First-principles data

Within DFT (PBEsol), ScSnTe [P4/nmm] is found to have a K0 of 68 GPa.

Within HSE06 hybrid DFT, the (100) surface of In2Al3P2As3 [Imm2] (8.1 Å film) is found to have an electron affinity of 3.86 eV.